First-principles data

formula & space group & theory & result \\
\hline
sulvanite Cu$_{3}$NbTe$_{4}$ & - & an optimally tuned hybrid (PBE-based, with a spin-orbit correction) & calculated difference between the minimum direct gap and the fundamental gap with the optimally tuned hybrid functional 0.60 eV \\
MgAl2O4 spinel & Fd-3m & an optimally tuned hybrid (PBE-based) & calculated difference between the minimum direct gap and the fundamental gap with the optimally tuned hybrid functional 0.01 eV; tuned percentage of short-range HF exchange 36.0 %; second central moment of the Wannier function used in the tuning procedure 0.86 Å² \\